Calculated properties

LAK on r2SCAN geometries gives an O atom (neighbours Zn at 2.00 Å (which has 4 O), In at 2.13 Å (5 O), Zn at 2.14 Å (4 O), Zn at 2.14 Å (5 O); 2.81 Å from the defect) at an O vacancy holding one H (charge +1; as H on metal; the missing O was bonded to 2 In and 1 Zn; nearest metals Zn at 1.8 Å, In at 2.0 Å, In at 2.3 Å, In at 3.3 Å and Zn at 3.5 Å) in amorphous In-Ga-Zn oxide (In:Ga:Zn = 2:1:3) (remark: such values missed their lab check; a learned potential made the glass) a quadrupole coupling C_Q of ¹⁷O of -0.80 MHz and a field-gradient asymmetry η of 0.67.